Calculated properties

We ran LAK on r2SCAN geometries on an O atom (bonded to 1 In, 1 Ga and 1 Zn; 2.40 Å from the defect) at an O vacancy holding one H (charge -1; as H on metal; the missing O was bonded to 3 In and 1 Ga; nearest metals Ga at 2.0 Å, In at 2.2 Å, In at 2.3 Å, In at 2.7 Å and In at 3.0 Å) in low-density amorphous structure of InGaZnO4 at 5.53 grams per cubic centimetre (remark: such values missed their lab check; a learned potential made the glass; metals trap two of the electrons, and in HSE06 such forms are almost never as stable as charge +1) and found that its nuclear quadrupole coupling constant C_Q of ¹⁷O is 3.45 MHz.